Simulation summary

Crystal; Space group; System; Functional; Seebeck coefficient with 10¹⁹ electrons per cm³ at 600 K, with scattering in proportion to the density of states [μV/K]; Seebeck coefficient with 10¹⁹ holes per cm³ at 600 K, with scattering in proportion to the density of states [μV/K]
α-SnS; -; temperature: 600, bands: hse06, doping: 19; Boltzmann transport with scattering in proportion to the density of states (r²SCAN's bands fitted to HSE06's, with spin-orbit coupling); -222; 356
AgCuAsP3; P21, No. 4; temperature: 600, doping: 19; scattering in proportion to the density of states in r²SCAN with spin-orbit coupling; -288; 402